Calculated properties

According to r²SCAN + T-matrix and Boltzmann transport, Cr on C's site in 3C-SiC (space group F-43m) (charge +2, 2 unpaired electrons, Cr relaxed off the site, like an interstitial beside a vacancy, no free-carrier scattering, 1e20 defects/cm³) (remark: this method missed its lab check on dopants that give free carriers; leaves out scattering by the defect's spin or reorientation; rough, as a distortion around the defect is nearly unstable; the force constants are rough) has an average mass-only phonon-defect scattering rate at 2 THz of 0.15 ns⁻¹, an average mass-only phonon-defect scattering rate at 3 THz of 0.88 ns⁻¹, an average mass-only phonon-defect scattering rate at 4 THz of 3.6 ns⁻¹, an average mass-only phonon-defect scattering rate at 6 THz of 44 ns⁻¹, an average mass-only phonon-defect scattering rate at 8 THz of 110 ns⁻¹ and an average mass-only phonon-defect scattering rate at 12 THz of 42 ns⁻¹. At the r²SCAN+rVV10 level, a free-standing (001) slab of antipolar orthorhombic (Pbca) ZrO2 with 6 cation layers (indexed with a = 10.1 Å, b = 5.3 Å, c = 5.1 Å, coverage of 2 HF per 53 Å² on each surface) (remark: not checked against measurements; the bare film is only metastable; sensitive to the arrangement of H) shows an ionisation potential shift relative to the clean slab (measured from the bulk valence band maximum, averaged over the two faces) of 0.12 eV. According to harmonic transition-state theory on RPBE//rev-vdW-DF2, the reaction HfNBr3* + H* → HfNBr2* + HBr* on Hf/N-terminated HfN(100) (remark: freeing the products takes more than this barrier; a much lower path may exist; the path's real top is probably higher; only an estimate, as no saddle converged; a reactant or product has no intact minimum) has a log10 of the forward rate coefficient in s⁻¹ per surface site at 200 °C, for unit coverages of the reactants of -16.7, a log10 of the forward rate coefficient in s⁻¹ per surface site at 300 °C, for unit coverages of the reactants of -11.4 and a log10 of the forward rate coefficient in s⁻¹ per surface site at 400 °C, for unit coverages of the reactants of -7.8. At the HSE06-D3(BJ)//r²SCAN+rVV10 level, the etch step (*Ge)SiH2(OH) + HF(g) → *GeH + SiH2F(OH)(g) (HF breaking the last Si-Ge back bond) on Ge(111) surface with each topmost Ge atom bonded to one H atom (cell area 1.25 nm²) (remark: not checked against measurements) shows an adsorption energy ΔE_ads of the unreacted species (more negative = more strongly bound) of -0.40 eV, a ΔE_rxn with reactants and products at infinite separation of -0.88 eV, a ΔE (separated reactants → adsorbed products) of -1.13 eV and an energy required to desorb the volatile reaction product of 0.25 eV. At the harmonic transition-state theory on r²SCAN+rVV10//rev-vdW-DF2 level, the reaction SiH2I2* → SiH2I* + I* on Si-terminated C54-TiSi2(111) precovered with 5.9 I per nm² (1.36 nm² cell) (remark: the same calculation in rev-vdW-DF2 missed its lab check on clean surfaces' barriers; the surface itself rearranges; the layer has a lower arrangement that the search missed) shows a log10 of the reverse rate constant in s⁻¹ at 300 °C, per site at unit coverages of 0.6. At the r²SCAN+rVV10 level, the reaction Si-H + HBr → Si-Br + H2 of one molecule with one Si-H bond in Si46N32C26H28 model of a-SiCN:H at 21 at% H (at one 1.49 Å bond picked for a low transition state, with the attacked Si bonded to H at 1.49, N at 1.81, C at 1.94 and C at 2.13 Å, and the leaving H to 1 Si, in the product) (remark: the glass is a bond-switching model) shows a QTAIM charge of the attacked Si center of 2.59 e and a Bader charge on the Br atom of the molecule of -0.68 e. At the rev-vdW-DF2 level, an ordered monolayer of the carboxylic acid C13H26O2 (R-COOH → RCOO* + ½ H2, R = dodecyl) on adsorbate-free Ti(0001) surface (grafting density 3.85 molecules/nm², 2 per simulation cell) (remark: not checked against measurements; r2SCAN+rVV10's magnetism here may be an artefact) shows a work function of the surface without the monolayer of 4.59 eV. At the HSE06 ΔSCF on r²SCAN+rVV10 geometries level, a surface Hf atom (bonded to 5 O, and to F and Xe of the adsorbate; 1.0 Å below the adsorbate-free surface's top heavy atom) beside reacted XeF2 (split into Xe (on Hf) and 2 × F (on Hf)) on pristine monoclinic HfO2(001) (coverage = 0.95/nm2) (remark: its lab check passed, but had no case like this; the surface is metastable, as it has a lower form; other products may be lower; less sure for a transition metal in a compound) shows a XPS chemical shift of Hf 4f7/2 from the substrate component of 0.27 eV. According to transition-state theory with Eckart tunneling on PBE0-D3(BJ)//ωB97X-D3(BJ), the gas-phase protolysis W((CH3)3CN)2(N(CH3)2)2 + N2H4 → W((CH3)3CN)2(N(CH3)2)(NH2NH) + HN(CH3)2 (remark: the same calculation in ωB97M-V missed its lab check on rates) has a log10(k∞/cm³ molecule⁻¹ s⁻¹) at 100 °C of -20.2, a log10(k∞/cm³ molecule⁻¹ s⁻¹) at 200 °C of -19.3, a log10(k∞/cm³ molecule⁻¹ s⁻¹) at 300 °C of -18.6 and a log10(k∞/cm³ molecule⁻¹ s⁻¹) at 400 °C of -18.1. At the r²SCAN+rVV10//rev-vdW-DF2 level, RuH2(PF3)4* → RuH2(PF3)3* + PF3* on H-precovered, Al-terminated RuAl(100) (13.6 H/nm²) (supercell area of 1.61 nm²) (remark: the same calculation in rev-vdW-DF2 missed its lab check on clean surfaces' barriers; only an estimate, as no saddle converged; the clean surface's value is doubtful) shows a coverage-induced shift of the transition-state energy from its clean-surface value, both relative to the gas phase of -0.46 eV. According to rev-vdW-DF2, MoOCl4(ads) → MoCl4(ads) + O(ads) on MoSi2(112) (tetragonal, Si termination, I precoverage 5.6 nm⁻²) (supercell area of 1.24 nm²) (remark: the barrier may be too high, as the path starts above the reactants' lowest state; the surface itself rearranges; the layer rearranges into a higher form than its reference, and a lower one may exist; the search may have missed a lower arrangement of the layer) has a molybdenum-oxygen distance in the activated complex (bond being broken) of 3.13 angstrom, a magnitude of the TS imaginary frequency with the slab atoms held fixed of 120 cm⁻¹, a Bader charge on the adsorbate in the transition state (net) of -2.08 e and a ZPVE correction to the forward barrier height of 0.00 eV. According to ωB97M-V//ωB97X-D3(BJ), the gas-phase dissociation Sb(SiMe3)Cl2⁻ → Sb(SiMe3)Cl + Cl⁻ (remark: not checked against measurements) has a reaction energy for dissociation at 0 K of 1.54 eV. At the r²SCAN with HSE06 band edges level, the Ru interstitial (Ru_{i}) in rhombohedral LaAlO3 (best-case growth conditions for incorporation, μ_Ru = 0 eV with the elemental standard state as zero) (remark: a lower state may be missing; an unsure finite-size correction; not checked against measurements) shows a ΔEf(q = +6) with the Fermi energy at the VBM of -0.08 eV, a ΔEf(q = +5) with the Fermi energy at the VBM of 0.17 eV and a ΔEf(q = +4) with the Fermi energy at the VBM of 0.50 eV. At the HSE06 on r²SCAN geometries level, a Zn atom (bonded to 4 O; 3.78 Å from the defect) at interstitial H (charge +1; as a hydroxyl; nearest metals Zn at 2.2 Å, Zn at 2.5 Å, In at 2.7 Å, In at 2.8 Å and Zn at 2.8 Å) in amorphous In-Zn oxide (In:Zn = 1:3) (remark: such values missed their lab check; a learned potential made the glass) shows a ⁶⁷Zn NQCC (C_Q) of 15.7 MHz. According to HSE06 ΔSCF, an added F atom (bonded to 1 Si at 1.68 Å and 1 Ga at 2.09 Å with an angle of 120°; 1.0 Å into the amorphous SiO2 from the interface at the Ga face (0001) of GaN) at an O vacancy with added F (charge 0; spin moment 1 μB; 1.0 Å into the amorphous SiO2 from the interface at the Ga face (0001) of GaN) in a stack of GaN/SiO2 heterostructure formed on the polar surfaces of GaN (remark: atoms' shifts narrowly missed their lab check; one small model of the interface; the mean of any spin-split line) has a F 1s BE referenced to the GaN VBM (calibrated to a single experimental peak) of 684.60 eV. According to ωB97M-V/C-PCM//B3LYP-D4, the aqueous cleavage of the Si-Si bond of SiH3-SiH3 (a cluster model of silicon) by F⁻ (6 extra explicit H2O, [etchant] = 1 M, associative pathway) (remark: this method missed its lab check; the change with temperature is unreliable; rough, as its top isn't a saddle) has a log10 of the pseudo-first-order Eyring rate constant per bond in s⁻¹ at 80 °C and 1 mol/L etchant of -0.4. At the r²SCAN+rVV10 + harmonic transition-state theory on rescaled rev-vdW-DF2 geometries and vibrations level, inward diffusion of H at the Si/Ti-terminated Ti5Si3(0001) surface (2.1 H atoms/nm², from its most stable site up to 2.15 Å deep to that 2.15 to 4.3 Å deep, no tunneling) (remark: not checked against measurements; the slab may have a lower magnetic state) shows a log₁₀(k/s⁻¹) at 200 °C of 7.9, a log₁₀(k/s⁻¹) at 300 °C of 8.8 and a log₁₀(k/s⁻¹) at 400 °C of 9.4. According to r²SCAN on HSE06 geometries, the Ga-Li pair (Ga_{Al}–Li_{Al}) in wurtzite AlN (space group P63mc) (charge 0, spin 1, about Cs symmetry, nucleus: N with 3 Al at 1.89 to 1.92 Å and 1 Li at 2.21 Å, with the most spin) has a ¹⁴N nuclear quadrupole coupling constant of 5.08 MHz and a spin density integrated over the atom's Voronoi cell of 0.693 electrons. At the r²SCAN level, an O atom (bonded to 3 In and 1 Zn; 2.87 Å from the defect) at an O vacancy (charge +2; the missing O was bonded to 4 In; nearest metals In at 2.3 Å, In at 2.4 Å, In at 2.5 Å, In at 2.8 Å and Zn at 3.4 Å) in amorphous indium zinc oxide with an atomic In:Zn ratio of 2:1 (remark: not checked against measurements; a learned potential made the glass; without the cell's charged background, about 0.2 eV higher per unit of positive charge; with the core hole its sign may differ) shows an initial-state O 1s core-level binding energy shift relative to the O average in the defect-free film of 0.18 eV and an initial-state O 1s core-level shift (CLS) from the same atom's binding energy in the pristine structure of 0.28 eV. At the r²SCAN level, H interstitial in amorphous In-Sn-Zn-O (In:Sn:Zn = 1:1:1) (in charge state -1, bonded as H–O(Zn)(In)2 with O–Zn 1.95 Å and O–In 2.27, 2.44 Å, next O 1.98 Å from H) (remark: a learned potential made the glass; this method's wavenumbers just missed their lab check) shows a harmonic ν(O-H) of 3514 cm⁻¹, a d(O–H) of 0.976 angstrom and a Bader charge of the hydrogen atom of 0.60 e. According to PBE0-D3(BJ) on r²SCAN+rVV10 geometries, one Ar atom in glassy WO3 (single-cell bottleneck, center-to-nearest-atom distance 3.4 Å in the pristine glass, closest approach 3.40 Å between Ar and O) (remark: not checked against measurements; a learned potential made the glass; its cells are open ones, with large voids; one of the path's saddles is unconfirmed, so the barrier may be too low) has a permeation activation energy EP (maximum along the most favorable pathway through the glass, measured from the free gas) of -0.13 eV. At the PBEsol on rescaled r²SCAN geometries level, a freestanding 0.7 nm thick membrane with (100) surface orientation, made of Ru2Si (space group Pnma) (16 atomic layers thick, terminated on each side by Ru 0.18 Å above the next Si plane before relaxation, current in the [010] direction at 300 K) (remark: not checked against measurements; functionals differ widely on its moments) shows a Sharvin conductance per unit width of 7.14 G₀/nm, a ballistic conductance per unit cross-sectional area of 0.791 ×10¹⁵ S/m², a ballistic conductance per area normalized to the bulk value of 1.05 and a conductivity ratio σ/σ_bulk assuming equal, constant relaxation times of 0.780. According to r²SCAN, NbAl3 (space group I4/mmm) (D0₂₂ structure, equibiaxial tension in (100), normal direction relaxed) has a relative volume change at 0.8% biaxial strain of 1.1 %, a relative volume change at 2% biaxial strain of 2.9 %, a relative volume change at 4% biaxial strain of 5.7 %, a relative volume change at 6% biaxial strain of 8.4 % and a relative volume change at 8% biaxial strain of 11.0 %. At the BEEF-vdW on rev-vdW-DF2 geometries level, an ordered monolayer of the carboxylic acid C7H6O2 (R-COOH → RCOO* + ½ H2, R = phenyl) on bare Pd(111) (3.81 molecules per nm², 2 per cell) (remark: not checked against measurements; r2SCAN+rVV10's magnetism here may be an artefact) shows a monolayer formation energy per molecule from the uncoated substrate and the vapor (negative values favorable) of -0.26 eV and a work function of the surface without the monolayer of 5.48 eV. According to HSE, a near-interface Ga vacancy, Si3N4 on the polar faces of Al0.25Ga0.75N (3.9 Å into the Al0.25Ga0.75N from interface 2 (N-face (000-1) Al0.25Ga0.75N against Si3N4), site bonded to 4 N) (remark: one site in one model; this method missed its lab check) has a 14N isotropic hyperfine interaction at the main spin-bearing atom, charge state -1 of 17.9 MHz. At the B3LYP-D4/C-PCM level, the fourth intermediate in the aqueous cleavage of the Si-O bond of SiF3-OZr(OH)3 (a cluster model of a silicate of Zr) by water (3 further explicit waters, in pure water, associative path; at this point: adduct) shows a silicon–oxygen separation along the bond to the leaving group of 1.865 angstrom. At the r²SCAN ΔSCF level, an O atom (neighbours Ga at 1.80 Å (which has 3 O), Ga at 1.93 Å (4 O), Ga at 1.99 Å (5 O); 2.01 Å from the defect) at an O vacancy holding one H (charge +1; as H on metal; the missing O was bonded to 3 Ga and 1 Zn; nearest metals Ga at 1.7 Å, Ga at 2.1 Å, Ga at 2.3 Å, Zn at 2.8 Å and Ga at 3.5 Å) in amorphous gallium zinc oxide with an atomic Ga:Zn ratio of 5:1 (remark: not checked against measurements; a learned potential made the glass; without the cell's charged background, about 0.2 eV higher per unit of positive charge) shows a XPS chemical shift ΔEb of the O 1s level relative to its mean in the defect-free film of 0.68 eV. According to RPBE//rev-vdW-DF2, COH(ads) on HfSi(210) (Si-term., b < c < a) (remark: the same calculation in rev-vdW-DF2 missed its lab check) has a formation energy w.r.t. CH4(g) + H2O(g) + H2(g) of 2.54 eV. According to HSE, N_i in an a-Ta2O5 stack between TiN(001) electrodes with 5.2 O/nm² in excess (0.8 Å from the terminating plane of the electrode at interface 1, density per area 8.6×10¹³ cm⁻²) (remark: one site in one model; another form of the defect shifts it differently; only its sign was checked against measurements) has a ΔSBH for electrons (positive = increase in effective work function) of 0.01 eV. At the GGA-PBEsol level, wurtzite AlN with 8.33% In and 8.33% Gd on the cation sublattice (no applied stress, one SQS realization with cell contents Al40In4Gd4N48, uniformly poled (one domain)) (remark: not checked against measurements) shows a piezoelectric coefficient e33 of 1.54 C/m2, a piezoelectric coefficient e31 of -0.63 C/m2, a piezoelectric coefficient e15 of -0.39 C/m2 and an e31,eff of a substrate-clamped thin film of -1.18 C/m2. At the HSE06-D3(BJ)//r²SCAN+rVV10 with a CCSD(T) cluster correction level, the etch step (*N)3SiF + HF(g) + NH3(g) → (*N)2SiF2 + *NH + NH3(g) (HF breaking the Si-N back bond, with NH3 as the proton's relay) on β-Si3N4(10-10) with surface group densities of 4.5 nm⁻² for NH2 and 4.5 nm⁻² for NH (cell area 1.32 nm²) (remark: not checked against measurements) shows an E_coads (both molecules before reaction, negative when bound) of -1.22 eV, a ΔE_rxn with reactants and products at infinite separation of -0.23 eV and a ΔE (separated reactants → adsorbed products) of -0.68 eV. At the r²SCAN+rVV10 level, the reaction Ge-Se + H2O → Ge-OH + H-Se of one molecule with one Ge-Se bond in amorphous GeSe (at the bond with the lowest transition state found) (remark: barely checked against measurements; a learned potential made the glass; probably about 0.2 eV too low, to judge by coupled cluster on molecules) shows an activation energy Ea from the lowest-energy pre-reaction state at the bond of 0.68 eV.